Calculated properties

* NbCo₃ intermetallic, thin film exposing the (0001) face, ~14 Å thick, outermost Co replaced by Cu: HSE06 DOS within ~0.2 eV of EF 0.292 states/eV per atom, spin polarisation in the vicinity of the Fermi level -17.42 %, largest on-site spin moment 1.242 Bohr magnetons
* ordered Mg₀.₄Zn₀.₆S in No. 44, (100) surface, t_film = 5.8 Å: HISS calculated minimum direct band gap 4.341 eV
* KNa₂CrO₄ (potassium sodium chromium oxide) in No. 121, (100) surface, t_film = 5.7 Å: HISS CBM depth below vacuum 2.61 eV
* MnFe3CoNi in P4mm, (110) surface, 3.5 Å film: PBEsol (remark: doubtful: the run may have ended in a false, metastable or unconverged electronic or spin state) net magnetization 2.48 μB/atom
* Zr₆MoAg intermetallic in No. 12, (100) surface, t_film = 11.6 Å: PBEsol DOS within ~0.2 eV of EF 1.052 states/eV per atom
* Co₃Pd intermetallic in No. 194: MEAM (force field) (remark: without LO-TO splitting) ω_max(Γ) 332 cm⁻¹
* SrAc2S2H4 in I4/mmm: HSE06 calculated bandgap energy 2.24 eV
* AlSiP in Cm: PBEsol mean atomic volume 20.4 A^3/atom
* FeBi₂ intermetallic in No. 140, Cd incorporated on the Bi sublattice (Cd_Bi), sublattice concentration 1/16: r2SCAN (remark: doubtful: it includes the strain energy of another functional's geometry) ΔE_sub -0.42 eV
* Fe₃Co₅ intermetallic in No. 156: r2SCAN (remark: doubtful) softest optical mode frequency at q = 0 (negative if unstable) -123.1 cm⁻¹
* Ga₂S₂Se₂Zn in No. 111: PBEsol bulk elastic modulus 52 GPa
* SrLaO4 in Cm, (010) surface, 8.1 Å film: r2SCAN+D3(BJ)-ATM specific surface energy 0.91 J m⁻²
* MgScIrNi intermetallic in No. 216, Pt incorporated on the Ir sublattice (Pt_Ir), sublattice concentration 1/8: r2SCAN ΔE_sub -0.70 eV
* BiInO₃ (bismuth indium oxide) in No. 33, (010) surface, t_film = 11.3 Å: HSE06 specific surface energy 0.85 J m⁻²
* C₅OZr₆ in No. 12, B incorporated on the C sublattice (B_C) (site 1 of 3), sublattice concentration 1/20: PET-OMAD-S (machine-learned potential) ΔE_sub 1.16 eV
* O₄SrTe in No. 13: MACE-MPA-0 (machine-learned potential) (remark: without LO-TO splitting) ω_max(Γ) 729 cm⁻¹
* YAuO₂ (yttrium gold oxide) in No. 194, (101̄0) surface, t_film = 6.1 Å: r2SCAN ionization potential 5.75 eV
* NaCl-type ORa, Cs incorporated on the Ra sublattice (Cs_Ra), sublattice concentration 1/16: r2SCAN (remark: doubtful) ΔE_sub 3.29 eV
* ScTiTaO₆ (scandium titanium tantalum oxide) in No. 102, (100) surface, t_film = 9.4 Å: HSE06 ionization potential 8.81 eV
* La2Ni3AuAs4 in P-4m2: HSE06 DOS within ~0.4 eV of EF 0.307 states/eV per atom
* SrMn₂Ge₂ (strontium manganese germanide) in No. 69: r2SCAN DOS within ~0.4 eV of EF 0.372 states/eV per atom, spin polarisation in the vicinity of the Fermi level 5.54 %, arithmetic mean of the Voigt and Reuss shear moduli 45.83 GPa, E_VRH 109.2 GPa, largest on-site spin moment 4.025 Bohr magnetons, Poisson's ratio (Voigt–Reuss–Hill average) 0.191
* Ga6Te5Se in Cm, sheet, 1 layer: TASK (remark: doubtful) CBM depth below vacuum 2.93 eV
* ordered Hf₀.₅Zr₀.₅Ge in No. 26: PBEsol mean atomic volume 18.1 A^3/atom
* Mg₆Ir₂Ag intermetallic in No. 164, (112̄0) surface, t_film = 6.8 Å: r2SCAN ⟨dNN⟩ 2.658 Å, slab thickness d between the centres of the outermost atoms 5.037 Å, shortest interatomic distance d_min 2.538 Å
* Mg₈In₆AlCd intermetallic in No. 139: MACE-MPA-0 (machine-learned potential) bulk elastic modulus 40 GPa
* RuCo2Ni in R3m, (11-20) surface, 3.8 Å film: HSE06 (remark: doubtful: it includes the strain energy of another functional's geometry) specific surface energy 2.03 J m⁻²
* BiSbSnTe₄ in No. 10, atomically thin sheet, 2L: rev-vdW-DF2 calculated bandgap energy 0.50 eV
* NiZn₂Al₆ intermetallic in No. 157, neutral Ni-on-Al antisite (Ni_Al) (4-fold site), supercell of 27 atoms: LDA DOS within ~0.4 eV of EF 0.376 states/eV per atom
* CoCl₃ (cobalt chloride) in No. 148, atomically thin sheet, 2L: LDA calculated bandgap energy 0.94 eV
* RuAl₁₂ intermetallic in No. 204, (001) surface, t_film = 7.5 Å: r2SCAN E_vac − EF 3.94 eV
* BaNi2Al9 in P6/mmm: LAK DOS within ~0.4 eV of EF 0.320 states/eV per atom
* V₄AgTe₈ (vanadium silver telluride) in No. 216, (001) surface, t_film = 16.3 Å: LDA E_vac − EF 5.23 eV